Simulation summary

zinc-containing Σ = 5 (001) twist boundary in face-centred cubic Ir, substitutional solute on the Ir site, 1.35 atoms nm⁻² by PBEsol with spin–orbit coupling + Landauer transport (remark: the same calculation in r2SCAN missed its lab check on pure metals' clean boundaries; may not be converged) => segregation-induced change in GB specific resistance 0.075 fΩ m², specific resistance (resistance × area) 0.687 fΩ m², mean probability of electron backscattering at the interface 56.9 %, Landauer G/A 0.8284 ×10¹⁵ S/m²
4H-SiC(0001̄) with bilayer-height steps and H termination away from the reaction site, reaction H(g) + F* → HF(g) (abstraction by a radical) at a surface Si atom at a step's edge, Si-H at a neighbouring site, 2.62 nm² periodic surface cell by transition-state theory on r²SCAN+rVV10 (remark: this method missed its lab check on barriers) => log10 of the reaction rate per free site in s⁻¹ from the gas at 1 Torr and 1100 °C 0.6, log10 of the reaction rate per free site in s⁻¹ from the gas at 1 Torr and 1350 °C 1.5, log10 of the reaction rate per free site in s⁻¹ from the gas at 1 Torr and 1600 °C 2.1
Si dangling bond (backed by three C) with N in place of the Si near the interface of nitrided SiO2 on the polar faces of 4H-SiC, interface 1, nitrided SiO₂ against the Si face ((0001)) of 4H-SiC, 0.7 Å into the 4H-SiC by hybrid DFT (HSE06) (remark: one site in one model) => total spin moment in charge state +2 0.00 μB, nearest-neighbour distance of the N atom (N–C), q = +2 1.464 Å, IAO partial charge on N (charge state +2) 0.10 e
diamond cubic silicon, Sb on a lattice site next to Pt on a lattice site, charge 0, spin 1/2, about Cs symmetry, nucleus: Si with 1 Pt at 2.33 Å and 3 Si at 2.33 to 2.36 Å, 2.33 Å from the atom with the most spin by hybrid DFT (HSE06) (remark: the isotropic part lacks core polarization) => smallest-magnitude principal value of the ²⁹Si hyperfine tensor -98.3 MHz, intermediate-magnitude principal value of the ²⁹Si hyperfine tensor -98.9 MHz, ²⁹Si principal hyperfine coupling constant of largest magnitude -173 MHz
surface-bound N atom on the Si-terminated PtSi(011) slab, axis order b < a < c, 1.3 nm⁻² of N, ground-state site by RPBE on rescaled rev-vdW-DF2 geometries (remark: the same calculation in rev-vdW-DF2 missed its lab check on pure metals; metastable, as a structure with a displaced host atom lies lower) => E_ads(N) vs. NH₃(g) − 3/2 H₂(g) (exothermic if < 0) 2.52 eV
bare Ru(0001), C atom (bonded to 4 C; C-C 1.52 to 1.55 Å) of intact adsorbed 2,2,6,6-tetramethyl-3,5-heptanedione (enol), coverage 0.63 per nm² by r²SCAN+rVV10 => height h above the top non-H atom of the adsorbate-free slab 3.2 Å
hydroxylated m-HfO₂(1̄11) with 2.3 terminal and 2.3 bridging OH groups per nm², band of the symmetric Si-Cl stretch of Cl bonded to Si (mixed with the Hf-O stretch of O bonded to three Hf and Si; skeletal bend at Si bonded to two Cl, two O and Si; the lower in wavenumber of 2 such; one mode per cell) at the reacting site after the step O-H* + Si2Cl6 → O-Si(SiCl3)Cl2* + HCl (SiCl3 = trichlorosilyl), 1.3 nm² per periodic cell by r²SCAN+rVV10 (remark: such values missed their lab check in r2SCAN+rVV10; the product may have lower forms) => vibrational frequency in the harmonic approximation 414 cm-1, harmonic frequency ω of the deuterated analog (D for H) 413 cm-1
amorphous Ga-Zn oxide (Ga:Zn = 5:1), Ga atom (bonded to 4 O; 2.31 Å from the defect) at interstitial H (charge +1; as a hydroxyl; nearest metals Ga at 2.3 Å, Ga at 2.5 Å, Zn at 2.6 Å, Ga at 2.6 Å and Zn at 3.1 Å) by HSE06 on r²SCAN geometries (remark: such values missed their lab check; a learned potential made the glass) => ⁷¹Ga QCC (C_Q) -25.6 MHz
a-GaZnO (Ga:Zn = 2:1), O atom (bonded to 2 Ga and 1 Zn; 3.06 Å from the defect) at interstitial H (charge -1; as H on metal; nearest metals Zn at 1.7 Å, Ga at 1.7 Å, Ga at 2.8 Å, Ga at 3.0 Å and Ga at 3.4 Å) by DFT (r2SCAN) (remark: not checked against measurements; a learned potential made the glass; usually not the lowest form at this charge; without the cell's charged background, about 0.2 eV higher per unit of positive charge; with the core hole its sign may differ) => initial-state contribution to the O 1s binding energy shift from the average over O atoms in the defect-free film 0.06 eV, initial-state O 1s core-level binding energy shift relative to the same atom in the defect-free structure -0.09 eV
V_Si near the Si₄O₅N₂/Si(001) interface, 7.7 Å into the Si from interface 1, Si coordination 4 by TASK (remark: one site in one model; shallow levels aren't counted; a broken-symmetry spin state) => preferred charge state for a Fermi level at the Si valence-band edge 0.00 e, charge state of lowest formation energy at the Si conduction band minimum -2 e
the reaction Rh(acac)(CO)2* → Rh(CH3C(O)CHC(CH2)O)(CO)2* + H* on Rh(211) precovered with 1.7 acac per nm², 1.78 nm² cell, acac: acetylacetonate by harmonic transition-state theory on rev-vdW-DF2 (remark: this method missed its lab check on clean surfaces' barriers; any barrier to entering the layer is left out; may be too fast, as any rise to the separated fragments isn't counted) => log10(sr) at 300 °C, with sr the reactive sticking coefficient without blocking by the layer 0.0
parallel-plate capacitor of wurtzite-type Al₀.₆₇Sc₀.₃₃N(0001) with both Pt(111) plates grounded, 8 cation planes thick, ordered alloy with zigzag chains of the rarer cation, fcc Pt strained to fit the film, single domain, with In in place of all the outermost cations at its top interface, polarized away from the top interface by LDA on r²SCAN+rVV10 geometries (remark: not checked against measurements; an interface reacted) => n-type Schottky barrier shift at the top interface with respect to the stoichiometric case 0.54 eV
rutile tin dioxide, N replacing O next to Al replacing Sn, q = +4, point group C1 by PBEsol at r²SCAN's lattice (remark: the defect has a further local mode, which wasn't calculated) => mean N–O distance (defect N to 2 O neighbours) 1.271 Å, mean Al–O distance (defect Al to 3 O neighbours) 1.764 Å
surface reaction CoCl₂(ads) → CoCl(ads) + Cl(ads) on Co/Si-terminated CoSi(100) initially covered with 15.4 H adatoms per nm², slab cell with a surface area of 1.17 nm² by r²SCAN+rVV10//rev-vdW-DF2 (remark: this method puts whole depositions too far uphill; the energy of spin polarization is rev-vdW-DF2's; the program warned about an electronic state; the slab's lower magnetic state isn't used; may be off by tenths of an eV, from the treatment of spin) => ΔrE for separately adsorbed species 0.35 eV
BN, recoiling N atom, hexagonal BN structure, bonded to 3 B, 192-atom cell at 0 K, at r2SCAN+rVV10's lattice, kicked along [0.76 -1 0.24 -0.22], 24° from pointing at a bonded neighbour, on a line that passes 0.6 Å from the B atom 1.3 Å ahead, one trajectory after a recoil of 32.6 eV by PBEsol on r²SCAN geometries (remark: not checked against measurements) => stored energy E_stored of the displacement damage after structural relaxation 8.77 eV
a-GaZnO (Ga:Zn = 1:1), Zn atom (bonded to 4 O; 2.96 Å from the defect) at interstitial H (charge -1; as a hydroxyl; nearest metals Zn at 2.5 Å, Zn at 2.6 Å, Zn at 3.0 Å, Ga at 3.0 Å and Zn at 3.2 Å) by LAK on r²SCAN geometries (remark: such values missed their lab check; a learned potential made the glass; metals trap two of the electrons) => zinc-67 quadrupolar coupling C_Q 11.8 MHz
the aqueous cleavage of the In-O bond of InCl2(H2O)-OIn(OH)2(H2O) (a cluster model of In2O3) by HF2⁻, 3 further explicit waters, etchant at 1 mol/L, a path on which the metal first binds the new group by LC-ωPBE-D3(BJ)/SMD//B3LYP-D4 (remark: this method missed its lab check; the change with temperature is unreliable; the metal has fewer neighbors than in many solids, so may react far more easily than its film; the metal may hold too few waters; ωB97M-V's barriers on metals are below measured ones; forms with a further bridge, which can be much lower, were left out) => lg(k/s⁻¹) per bond from Eyring theory at 80 °C and c(etchant) = 1 mol/L 6.7
gas-phase protolysis Co(EtCp)2 + N2H4 → Co(NH2NH)(EtCp) + EtCpH, EtCpH: 1-ethylcyclopentadiene by PBE0-D3(BJ)//ωB97X-D3(BJ) (remark: the same calculation in ωB97M-V missed its lab check on activation energies) => activation enthalpy at 298 K relative to the separated reactants on the doublet surface 106.8 kJ mol⁻¹
gaseous SnMe(OMe)2, name: dimethoxo(methyl)tin by binary-encounter-Bethe (BEB) theory on G0W0 levels//ωB97X-D3(BJ) (remark: not checked against measurements) => total electron-impact ionization cross section Q_ion(10 eV) 0.191 Å², total electron-impact ionization cross section Q_ion(12 eV) 0.958 Å², total electron-impact ionization cross section Q_ion(15 eV) 2.56 Å², total electron-impact ionization cross section Q_ion(20 eV) 6.40 Å², total electron-impact ionization cross section Q_ion(30 eV) 11.8 Å², total electron-impact ionization cross section Q_ion(50 eV) 16.3 Å²
α-cristobalite SiO2(101) with 4.9 single silanols per nm², band of the torsion of OH bonded to Si (one mode per cell) at the reacting site after the step Hf-O-H* + ZnEt2 → Hf-O-ZnEt* + C2H6 (earlier: HfCl4 binds at O-H and loses Cl as HCl, then H2O replaces the grafted group's Cl with OH, releasing HCl (three times)), 1.6 nm² cell by r²SCAN+rVV10 (remark: the product may have lower forms) => fraction of the band's vibrational character from the assigned motion 62 %
uncovered (101̄0) surface of hexagonal wurtzite-type ZnO, ordered monolayer of the amine C12H27N (R-NH2 → RNH2*, R = dodecyl), molecules packed at 2.98 per nm², 1 to a cell by rev-vdW-DF2 (remark: this kind of calculation missed its lab check; such tilts were far too large) => tail-group tilt (from surface normal) 59 °
zircon-type ZrSiO₄, Pb replacing Zr by r²SCAN with HSE06 band edges (remark: spin-orbit coupling matters here, and is left out; may be too deep; a charge may not be stable; the host's gap may be too narrow) => charge-state transition level (-/0) referenced to the VBM 3.52 eV, charge-state transition level (-/0) under the CBM 2.93 eV, charge-state transition level (2-/-) referenced to the VBM 3.63 eV, charge-state transition level (2-/-) under the CBM 2.82 eV
cubic ordered Ga₀.₇₅Al₀.₂₅P (space group P4̄3m), Ag replacing Al, atomically ordered alloy by DD-RSH-CAM => nearest-neighbour distance dNN of Ag (neighbour: P), charge -2 2.44 Å, distance of the Ag atom from the lattice site, charge -2 0.01 Å
C_O + H near the interface of amorphous HfO₂ on amorphous InGaZnO₄, d_int = 0.9 Å (in a-InGaZnO₄, from interface #1) by hybrid DFT (HSE06) (remark: one site in one model; one charge is only metastable; the glass itself may hold the carrier; includes a wider rearrangement of the stack; an unsure charge correction; this method missed its lab check) => (+5/+4) charge transition level above the a-InGaZnO₄ VBM 3.36 eV, (+5/+3) charge transition level above the a-InGaZnO₄ VBM 2.80 eV, (+3/-1) charge transition level above the a-InGaZnO₄ VBM 3.60 eV
Cr_1 on Cu(100) by transition-state theory on PBEsol with r²SCAN+rVV10's prefactor (remark: the same calculation in r2SCAN+rVV10 missed its lab check on barriers) => hop frequency per pathway in the easiest direction at 25 °C 110000 s⁻¹, hop frequency per pathway in the easiest direction at 100 °C 3.5e+06 s⁻¹, hop frequency per pathway in the easiest direction at 250 °C 1.8e+08 s⁻¹, hop frequency per pathway in the easiest direction at 400 °C 1.6e+09 s⁻¹
HF₂⁻-induced splitting of AlCl₂(H₂O)-NHAl(OH)₂(H₂O) (AlN model cluster) at its Al–N bond under aqueous conditions, 3 additional explicit water molecules, 1 M etchant, pathway in which the metal first binds the incoming group by ωB97M-V/C-PCM//B3LYP-D4 (remark: this method missed its lab check; includes the metal's uptake of water; the metal may hold too few waters; forms with a further bridge, which can be much lower, were left out) => ΔG(separated reactants → product complex) at 25 °C -138.7 kJ mol⁻¹
AlN(101̄0) with one NH₂ adsorbed at each top-layer Al site and one H at each top-layer N site, surface N atom (bonded to H and Al, and to Si of the adsorbate; accepting an H bond from N; level with the adsorbate-free surface's top heavy atom) beside the adsorbed product of the step N-H* + SiCl4 → N-SiCl3* + HCl, at a coverage of 1.08/nm² by PBEsol ΔSCF on r²SCAN+rVV10 geometries (remark: its lab check passed, but had no case like this; the product may have lower forms) => EB(N 1s) (adsorbate-free surface E_vac = 0, calibrated to one experimental line) 401.06 eV, N 1s BE shift from the substrate signal 0.12 eV
amorphous InGaZnO4 of low density (4.75 g/cm³), O atom (bonded to 1 Ga and 2 Zn; 3.98 Å from the defect) at interstitial H (charge -1; as a hydroxyl; nearest metals In at 2.5 Å, Zn at 2.7 Å, Zn at 2.7 Å, In at 3.6 Å and Ga at 3.6 Å) by DFT (r2SCAN) (remark: such values missed their lab check; a learned potential made the glass; metals trap two of the electrons, and in HSE06 such forms are almost never as stable as charge +1) => NQCC C_Q for ¹⁷O 4.56 MHz, EFG asymmetry parameter η 0.61
GaAs (space group F-43m), ordered alloy with Mn on 1 of 8 Ga sites, neutral Ga7MnAs8 cell of symmetry F-43m, in tension along [111], other stresses relaxed by RPBE => true axial stress σt under 15% tensile strain 9.42 GPa, true axial stress σt under 17.5% tensile strain 9.25 GPa, true axial stress σt under 20% tensile strain 5.56 GPa
formation of the [Zr(C₂H₃O₂)₂(OH)₃]⁻ anion by H⁺ release from aqueous [Zr(C₂H₃O₂)₂(OH)₂(H₂O)], ligand, in any protonation state: acetate by r²SCAN-D4/SMD//B3LYP-D4 with 12 explicit outer waters (remark: the same calculation in ωB97M-V/SMD missed its lab check; the method's mean absolute error on like measurements is 2.6 log units) => acid dissociation exponent at 25 °C 3.5
Mg in place of one Si atom 5.4 Å below the Sc-terminated ScSi(010) surface, axes c < a < b by r²SCAN+rVV10 on rescaled rev-vdW-DF2 geometries (remark: the same calculation in rev-vdW-DF2 missed its lab check on pure metals) => formation energy of substitutional Mg on the Si site (referenced to the elemental solids) 2.48 eV
amorphous In-Ga-Zn oxide (In:Ga:Zn = 3:1:1), O atom (bonded to 2 In and 2 Zn at 1.93 to 2.16 Å), defect-free, quenched sample 8 by LAK on r²SCAN geometries (remark: such values missed their lab check; a learned potential made the glass) => NQCC C_Q for ¹⁷O 2.13 MHz